| crystal | symmetry | case | method | remark | result |
|---|---|---|---|---|---|
| SiH<sub>2</sub>I<sub>2</sub> on the clean wurtzite ZnO(10-10) surface | - | coverage 0.75 per nm², reacted: split into SiH2I (on O and Zn) and I (on Zn), 1 I-Si bond opened | r²SCAN+rVV10 | not checked against measurements; other products may be lower | energy of reactive adsorption from the gas phase, negative for exothermic adsorption -3.29 eV |
| amorphous In-Ga-Zn oxide (In:Ga:Zn = 1:3:2) | - | O atom (bonded to 1 In, 2 Ga and 1 Zn; 2.17 Å from the defect) at an O vacancy holding two H (charge +2; as one H on metal and a hydroxyl; the missing O was bonded to 2 Ga and 2 Zn; nearest metals Zn at 1.5 Å, Ga at 1.9 Å, Zn at 2.2 Å, Ga at 2.3 Å and Ga at 3.3 Å) | DFT-r2SCAN | such values missed their lab check; a learned potential made the glass | ¹⁷O quadrupole coupling C_Q (eQV_zz/h) 4.76 MHz; electric-field-gradient (EFG) asymmetry η 0.52 |
| Nb<sub>2</sub>N | P-31m | Ta-for-Nb substitution (Ta<sub>Nb</sub>) | PBEsol on r²SCAN geometries | not checked against measurements | solution energy of Ta relative to bulk Ta and bulk Nb 0.00 eV |
| Ir | Fm-3m | step along [1-12] on the (110) surface, unreconstructed, one layer high, from the vicinal (11 9 -1) surface with terraces 11.1 Å wide | LDA on rescaled PBEsol geometries | the same calculation in r2SCAN+rVV10 missed its lab check; not converged with the slab's thickness or the k-mesh | energy to form one repeat length of step edge 255 meV; formation energy per unit length of step edge 54.4 meV/Å |